Calculated properties

HISS gives AgCu2AsSe4 (I-42m) (constrained to the AgCu2AsS4 lattice) a calculated energy band gap of 1.36 eV.